Calculated properties

HSE06 run on 3C-silicon carbide, Ga_{i} center, in the lowest form on its migration path (remark: a rival form or path lies close; not checked against measurements) finished: min eig(Pij), elastic dipole tensor, q = +3, EF − E_VBM = 0 (positive for expansion) = 16.9 eV, second-largest principal value of the elastic dipole tensor Pij at q = +3 with the Fermi level at the valence band edge (positive sign for expansion) = 17.9 eV, largest principal value of the elastic dipole tensor in charge state +3 with the Fermi level at the VBM (positive for lattice expansion) = 18.9 eV